DFT results

[rVV10] Ge2SbS3 [P-1, No. 2]: electronic DOS in a window of about ±0.4 eV centered on the Fermi energy = 0.210 states/eV per atom
[HSE06 hybrid DFT] yttrium manganese zirconium sulfide (Y2MnZrS6) [R3, No. 146]: calculated largest spacing between adjacent energy levels near the Fermi level = 2.546 eV, calculated HOMO-LUMO energy gap ΔEHL = 2.546 eV, highest spin magnetic moment among all atomic sites = 4.499 μB
[DFT (PBEsol)] Ca-Cu-Ga compound Ca3Cu4Ga4 [I-43m, No. 217]: min. optical phonon freq. at Γ (imag. as negative) = 79.68 1/cm
[DFT (PBEsol)] Ta-Zn compound Ta8Zn [I4/mmm, No. 139], (110) facet, 13.6 Å film: electronic DOS in a window of about ±0.2 eV centered on the Fermi energy = 0.954 states/eV per atom
[r2SCAN meta-GGA] Ta-Pd-Ga compound TaPd9Ga2 [P4/mmm, No. 123], neutral V(Ta), 48-atom cell (remark: doubtful): electronic DOS in a window of about ±0.4 eV centered on the Fermi energy = 0.569 states/eV per atom
[PET-OMAD-S (machine-learned potential)] LaZnSi [P-6m2], Au substituting for Zn, 1 in 8: energy of substitution = -0.87 eV
[r2SCAN meta-GGA] Ba2RuO2Se2 [C2/m]: length of lattice vector a = 12.36 Å, b-axis length = 4.033 Å, unit-cell parameter c = 7.230 Å, theoretical density = 6.038 g cm⁻³, mean nearest-neighbor separation = 2.309 Å, β (conventional cell) = 120.3 °
[MS1] La-Rh-Cu compound LaRh2Cu4 [I4/mmm, No. 139]: electronic DOS in a window of about ±0.4 eV centered on the Fermi energy = 0.741 states/eV per atom
[r2SCAN meta-GGA] Pb4SnS3Se2 [Cm, No. 8], Bi(Se) (next to 6 Pb), 1 in 6: length of lattice vector a = 14.12 Å, b-axis length = 4.302 Å, unit-cell parameter c = 10.55 Å, ⟨dNN⟩ (dopant site, 6-fold coordination) = 3.141 Å, lattice volume change on a per-atom basis = 0.896 %
[DFT (PBEsol)] Mo-Ni-Al compound MoNiAl10 [R-3, No. 148]: electronic DOS in a window of about ±0.4 eV centered on the Fermi energy = 0.497 states/eV per atom
[DFT (PBEsol)] Y3Zn [P4/mmm], neutral Y vacancy (4-fold site), 32-atom cell, Y-rich: formation energy = 2.04 eV
[r2SCAN+SOC] Zn6S5Se [P31m, No. 157], (10-10) facet, 11.4 Å film: E_vac − E_VBM = 6.27 eV
[HSE06 hybrid DFT] cesium gold bromide (Cs5AuBr4) [I4/mmm, No. 139], (110) facet, 14.4 Å film: calculated band-gap energy = 3.52 eV
[HSE06 hybrid DFT] PbC2N2S2 [C2/c, No. 15], neutral N(i), 28-atom cell: calculated largest spacing between adjacent energy levels near the Fermi level = 1.680 eV, calculated HOMO-LUMO energy gap ΔEHL = 1.680 eV, net spin magnetisation per cell = 1 μB, highest spin magnetic moment among all atomic sites = 0.212 μB
[rVV10] platinum cadmium phosphide (Pt5CdP) [P4/mmm, No. 123], Al(Cd), 1 in 4: electronic DOS in a window of about ±0.4 eV centered on the Fermi energy = 0.422 states/eV per atom
[r2SCAN meta-GGA] scandium monotelluride [P4/nmm, No. 129], neutral V(Te), 32-atom cell: electronic DOS in a window of about ±0.4 eV centered on the Fermi energy = 0.662 states/eV per atom
[r2SCAN meta-GGA] Zr-Au-In-Sn compound ZrAuInSn [Pmmm, No. 47], neutral Zr(Au), 32-atom cell: electronic DOS in a window of about ±0.4 eV centered on the Fermi energy = 0.443 states/eV per atom
[r2SCAN meta-GGA] RhSi3As2 [P1, No. 1], Ru(Rh) (site 1 of 2), 1 in 6: calculated largest spacing between adjacent energy levels near the Fermi level = 0.541 eV, calculated HOMO-LUMO energy gap ΔEHL = 0.000 eV
[r2SCAN meta-GGA] monoclinic indium tantalate, Y(In), 1 in 4: length of lattice vector a = 4.909 Å, b-axis length = 5.787 Å, unit-cell parameter c = 5.191 Å, ⟨dNN⟩ (dopant site, 6-fold coordination) = 2.254 Å, lattice volume change on a per-atom basis = 1.571 %
[PBEsol+SOC] La-Ce-In compound La2CeIn2 [Immm, No. 71]: electronic DOS in a window of about ±0.4 eV centered on the Fermi energy = 2.492 states/eV per atom, highest spin magnetic moment among all atomic sites = 0.661 μB, magnitude of the largest atomic orbital magnetic moment = 0.683 μB
[r2SCAN meta-GGA] SrAuP [P-6m2], (11-20) surface, 10.6 Å film: electronic DOS in a window of about ±0.2 eV centered on the Fermi energy = 0.081 states/eV per atom
[rev-vdW-DF2] MgC2 [P42/mnm], (100) surface, 15.7 Å film: E_vac − E_VBM = 6.39 eV
[DFT (PBEsol)] Ba4C4BrCl [C2, No. 5]: ΔHf = -0.77 eV atom⁻¹
[r2SCAN meta-GGA] Nb-W-Mo compound Nb2W3Mo2 [R-3m, No. 166], neutral V(Nb), 28-atom cell, from the pure elements: formation energy = 4.12 eV